Calculated properties

formula & space group & functional & enthalpy of formation [eV per atom] \\
\hline
tetragonal LaSbTe & P4/nmm & SevenNet-0 (machine-learned potential) & -1.3 \\